Computed values

Crystal; Space group; Case; Functional; Energy relative to the unstrained structure [meV atom⁻¹]; Uniaxial tensile stress (negative in compression) [GPa]
HgMoO4; C2/c; +1.6% uniaxial strain along [100]; r2SCAN meta-GGA; 1.618; 2.412